{"compound": "monoclinic ZrO2", "system": "interstitial C (C_{i}), charge +4, atom: Zr with 7 O at 2.00 to 2.54 Å and 1 C at 2.76 Å, 2.8 Å from the defect", "method": "PBEsol ΔSCF on r2SCAN geometries", "remark": "such values missed their lab check, which had only other elements", "Zr 3d binding energy shift with respect to the pristine bulk [eV]": 0.95}
{"compound": "zircon (ZrSiO4)", "system": "Si vacancy defect (Vac_{Si}), charge -4, atom: Zr with 8 O at 2.01 to 2.60 Å, 2.7 Å from the defect", "method": "r2SCAN ΔSCF", "remark": "such values missed their lab check, which had only other elements", "Zr 3d binding energy shift with respect to the pristine bulk [eV]": -1.86, "initial-state term of ΔE_B(Zr 3d) (defective minus perfect crystal) [eV]": -1.88, "final-state term of the Zr 3d CLS (referenced to the defect-free bulk) [eV]": 0.02}
{"compound": "orthorhombic Hf0.5Zr0.5O2(100) on amorphous SiO2", "system": "Zr atom (bonded to 7 O at 1.99 to 2.60 Å; 2.4 Å from the defect's centre; 3.9 Å into the orthorhombic Hf0.5Zr0.5O2 from the interface) at an O vacancy (charge +2; 1.8 Å into the orthorhombic Hf0.5Zr0.5O2 from the interface) in a stack", "method": "PBEsol ΔSCF on HSE06 geometries", "remark": "atoms' shifts narrowly missed their lab check; one small model of the interface; the alloy is an ordered stand-in", "core-level Zr 3d binding-energy shift (relative to the mean line inside the orthorhombic Hf0.5Zr0.5O2 without the defect) [eV]": 0.11, "initial-state part of the Zr 3d shift (relative to the mean line inside the orthorhombic Hf0.5Zr0.5O2 without the defect) [eV]": 0.05, "final-state relaxation contribution to the Zr 3d binding energy shift relative to the average for atoms inside pristine orthorhombic Hf0.5Zr0.5O2 [eV]": 0.06}
{"compound": "HfZrO4", "space_group": "Pc", "system": "Al on Hf's site next to interstitial H, polar orthorhombic phase, Hf and Zr in alternate (001) planes, charge -2, atom: Zr with 1 H at 1.97 Å and 7 O at 2.04 to 2.39 Å, 2.0 Å from the defect", "method": "HSE06 ΔSCF on r2SCAN geometries", "remark": "such values missed their lab check, which had only other elements", "Zr 3d binding energy shift with respect to the pristine bulk [eV]": -0.66}
{"compound": "amorphous ZrO2 on an amorphous Al2O3 substrate", "system": "Zr atom (bonded to 7 O at 2.04 to 2.31 Å; 2.9 Å from the defect's centre; 3.1 Å into the amorphous ZrO2 from the interface) at an O vacancy (charge +1; spin moment 1 μB; 1.7 Å into the amorphous ZrO2 from the interface) in a stack", "method": "HSE06 ΔSCF", "remark": "atoms' shifts narrowly missed their lab check; one small model of the interface; the mean of any spin-split line; includes a wider rearrangement of the stack; the carrier is trapped on other atoms nearby; includes a move of the unpaired electrons, which photoemission may not show", "Zr 3d CLS vs. the same atom with the defect absent [eV]": -0.85}
{"compound": "TiN(001)–amorphous ZrO2–TiN(001) junction with O added at an areal density of 5.2 nm⁻²", "system": "Zr atom (bonded to 5 O at 1.94 to 2.32 Å; 3.4 Å into the amorphous ZrO2 from the electrode's outer plane) in a stack", "method": "PBEsol ΔSCF on r2SCAN geometries", "remark": "atoms' shifts narrowly missed their lab check; one small model of the interface; a final state screened by an electron from the metal, up to 1 eV under the poorly screened one; the shift's zero is unsure by a few tenths of an eV", "Zr 3d binding energy shift relative to the average in amorphous ZrO2 at 3 to 5.5 Å from the metal [eV]": -0.04, "initial-state Zr 3d binding-energy shift, referenced to the average in the a-ZrO2 at 3–5.5 Å from the metal [eV]": 0.05, "final-state contribution to the Zr 3d core-level shift relative to the mean line in amorphous ZrO2 3 to 5.5 Å from the metal [eV]": -0.09}
{"compound": "Pt(111)/amorphous ZrO2/Pt(111) stack", "system": "Zr atom (bonded to 6 O at 2.00 to 2.27 Å; 3.9 Å into the amorphous ZrO2 from the electrode's outer plane) in a stack", "method": "r2SCAN ΔSCF", "remark": "atoms' shifts narrowly missed their lab check; one small model of the interface; the shift's zero is unsure by a few tenths of an eV", "Zr 3d binding energy shift relative to the average in amorphous ZrO2 at 3 to 5.5 Å from the metal [eV]": 0.08}